{"compound": "Al₂Ge₂La (0001) surface", "space_group": "P3̄m1, trigonal", "method": "DFT (r2SCAN)", "surface energy per unit area [J/m²]": 0.83}
{"compound": "Mo₃N₆Ta (112̄3) surface", "space_group": "P6₃/mcm, hexagonal", "method": "DFT (r2SCAN)", "surface energy per unit area [J/m²]": 2.11}
{"compound": "O₄₀Pb₇PtTi₁₆ (0 1 1) surface", "space_group": "Amm2, orthorhombic", "method": "DFT (r2SCAN)", "surface energy per unit area [J/m²]": 0.53}
{"compound": "CoFeHf (0 0 1) surface", "space_group": "Imma, orthorhombic", "method": "DFT (r2SCAN)", "surface energy per unit area [J/m²]": 2.60}